Calculated properties

carbon substituting for silicon with added fluorine close to the interface of SiO2 with the (0001) and (000-1) faces of 4H-SiC (0.8 Å into the 4H-SiC from its (0001) silicon-face interface with SiO2 (interface 1)) was studied in HSE06 hybrid DFT (remark: one site in one model; this method missed its lab check), where its Fermi contact term of the C-13 hyperfine interaction on the highest-spin-density atom, charge state 0 equals 85.0 MHz.
Within r2SCAN meta-GGA, InN:Ge (P6_3mc, N_Ge = 4.5×10²⁰ cm⁻³, substitutional on 1.39% of the In sublattice) (periodic arrangement of neutral dopant atoms, cell size and shape as in the undoped r2SCAN bulk) (remark: not checked against measurements) is found to have a mean lattice strain Δa/a on cell relaxation of -0.112 %, a Δc/c upon cell relaxation of -0.067 %, a lattice strain ε⊥c for an unconstrained cell of -0.135 % and a linear lattice strain per unit dopant concentration of -2.52 Å3.
The reaction Y* + 3 F* + Si(CH3)3(OCH3)(g) → Y vacancy + YF2(OCH3)(g) + SiF(CH3)3(g) at a top Y atom (originally bonded to 3 O and 3 F) on F-covered bixbyite Y2O3(111) with 3.1 F atoms per nm² (simulation cell with a 1.94 nm² cross-section parallel to the surface) was studied in HSE06-D3(BJ)//r²SCAN+rVV10 (remark: r2SCAN+rVV10 missed its lab check on which materials etch), where its total reaction energy per atom removed equals 8.56 eV.
An ordered monolayer of the phosphonic acid C12H27O3P (R-PO(OH)2 → RPO3H* + ½ H2, R = dodecyl) on (0001) face of bare ruthenium (packing density 3.17 molecules/nm², 1 per supercell) was studied in BEEF-vdW on rev-vdW-DF2 geometries (remark: this kind of calculation missed its lab check; such changes were mostly too negative), where its overlayer-induced change in work function ΔW equals -1.89 eV.
Within r²SCAN+rVV10, the reaction Si-Si + H2S → Si-SH + H-Si of one molecule with one Si-Si bond in a-SiC:H with 42 at.% H (modeled as Si40C44H60) (at one 2.47 Å bond picked as typical, with the attacked Si bonded to 3 C and 1 Si, and the leaving Si to 3 C and 1 Si at angles of 101°, 110° and 119° to the bond, before the molecule comes) (remark: the glass is a bond-switching model) is found to have a partial charge of the attacked silicon from Bader analysis of 2.02 e and a Bader charge q(Si) of the leaving atom of 1.96 e.
Within r²SCAN ΔSCF on r²SCAN+rVV10 geometries, a surface Hf atom (bonded to 7 O, and to O of the adsorbate; 2.3 Å below the adsorbate-free surface's top heavy atom) beside adsorbed atomic O on hydroxylated m-HfO2(-111) surface with terminal OH, bridging OH and H2O coverages of 2.3, 2.3 and 2.3 nm⁻² (adsorbate coverage of 0.76 per nm²) (remark: its lab check passed, but had no case like this; its calibration, in a metal, may not carry over; less sure for a transition metal in a compound) is found to have a Hf 4f7/2 core ionization energy (relative to the vacuum level of the surface with no adsorbate, calibrated using one experimental peak) of 21.14 eV.
A B atom occupying a Mg lattice site neighboring a Ga atom occupying a Mg lattice site (B_{Mg}–Ga_{Mg}) in MgO (space group Fm-3m) (charge state +2) was studied in r2SCAN meta-GGA (remark: such values missed their lab check, which had only other elements), where its initial-state contribution to the Mg 2p XPS binding-energy shift from the pristine crystal, averaged over 2 atoms 3.6 Å from the defect centre equals 1.01 eV and its Mg 2p XPS binding energy shift from the pristine host (initial-state approximation, one atom 4.2 Å away from the defect center) equals 1.01 eV.
The etch step NF3(g) → F (on 1 Al) + NF2 (on 1 O), with the surface's O-Al and O-Al formed (NF3 breaking its N-F bond) on pristine α-Al2O3(0001) (simulation cell with a 1.37 nm² cross-section parallel to the surface) was studied in r²SCAN+rVV10 (remark: not checked against measurements; a lower path may exist), where its ΔE‡ relative to the adsorbed state equals 0.35 eV, its saddle-point energy relative to the separated reactants equals -0.25 eV, its reverse barrier equals 1.75 eV and its max_(i<j) (Ej − Ei) along the reaction path equals 0.35 eV.
polar o-ZrO2 co-doped on the cation sublattice with Y (6.25%) and Mo (3.12%) (zero stress, single Zr29Y2MoO64 SQS cell, homogeneous polarization switching with polar and spacer layers interchanged) was studied in r²SCAN+rVV10, where its volume per cation at the transition state equals 34.29 Å3 and its computed band-gap energy (at the transition state) equals 2.42 eV.
a free-standing (111) film of 6 cation layers cut from polar orthorhombic (Pca21) ZrO2 (polar axis c, with 1 × (OH⁻ added on the positive face and H⁺ added on the negative face), doped with 2 Y for Zr and 1 O vacancy per 46 Å² cell, dopants in the outermost cation layer at the polarization's negative face) was studied in one-shot HSE06 on r²SCAN+rVV10 orbitals and geometries (remark: not checked against measurements; includes a lasting rearrangement of the host), where its solution energy relative to bixbyite Y2O3 and monoclinic ZrO2 equals -0.421 eV per Y.
A Si atom (in C6H16NSi; bonded to 2 H and N, and to N of the surface) of reacted SiH3(NiPr2) (split into C6H16NSi (on Ga and N) and H (on Ga)) on clean GaN(10-10) slab (adsorbate coverage of 1.01 per nm²) was studied in r²SCAN ΔSCF on r²SCAN+rVV10 geometries (remark: its lab check passed, but had no case like this; other products may be lower), where its Si 2p3/2 core ionization energy (relative to the vacuum level of the surface with no adsorbate, calibrated using one experimental peak) equals 106.30 eV.
Within ωB97M-V/SMD//B3LYP-D4, the two-HF pathway for Si–O cleavage in the Si(OSiH3)(OH)2-OH model of SiO2 in aqueous solution (1 M pre-complexed etchant, +3 explicit H2O, associative route) (remark: this method missed its lab check; the change with temperature is unreliable) is found to have an overall free-energy barrier ΔG‡ (80 °C, largest climb from the reactants or any earlier minimum) of 68.8 kJ/mol and a per-bond log10 TST rate (rate in s⁻¹) for 1 M preassociated etchant at T = 80 °C of 2.7.
a ferroelectric o-phase (Pca21) Hf0.5Zr0.5O2 (001) layer between two grounded W (110) contacts (8 cation planes thick, ordered alloy, bcc W strained to fit the film, abrupt single-domain model, polarization counted from cubic fluorite, with W in place of all the outermost cations and 1 O added for each outermost cation at its top interface) was studied in RPBE on r²SCAN+rVV10 geometries (remark: not checked against measurements; such voltages were far off in lab checks, mostly with the wrong sign), where its built-in voltage Vbi (top minus bottom electron barrier, D = 0) equals 0.21 V.
Within LAK on r²SCAN geometries, ZnTe (F-43m) with Ga on 3.12% of the Zn sites (5.6×10²⁰ cm⁻³) (periodic array of neutral dopants, at the undoped r2SCAN+rVV10 lattice, no spin-orbit coupling) (remark: not checked against measurements) is found to have a doped-to-undoped conduction band velocity ratio at the filling level for one electron per dopant, corrected for supercell band folding of 0.96, a spectral weight of the unfolded conduction band at the level corresponding to one electron per dopant of 81 %, a fraction of conduction-band weight on gallium at the level one electron per dopant would fill to of 1.5 % and a site-projected conduction-band weight (replaced atom, before doping, at the level reached with one electron per dopant) of 1.7 %.
Within harmonic transition-state theory on RPBE//rev-vdW-DF2, the formation of ScI* and I* from adsorbed ScI2 on (010)-oriented ScSi with Sc/Si surface termination (Miller indices for c < a < b) is found to have a log10 k_fwd (s⁻¹) at 200 °C of 2.5, a log10 k_fwd (s⁻¹) at 300 °C of 4.2, a log10 k_fwd (s⁻¹) at 400 °C of 5.4 and a log10(k_rev/s⁻¹) at 300 °C, per site at unit coverages of 9.0.
an O vacancy decorated with 2 F atoms in the interfacial region of orthorhombic Hf0.5Zr0.5O2(100) on amorphous Al2O3 (0.0 Å into the a-Al2O3 from interface 1) was studied in TASK (remark: one site in one model; the glass itself may hold the carrier; includes a wider rearrangement of the stack; involves a charge at which the stack's own anions bond to each other; the same calculation in HSE06 missed its lab check), where its (+2/0) charge transition level above the VBM of orthorhombic Hf0.5Zr0.5O2 equals 0.66 eV.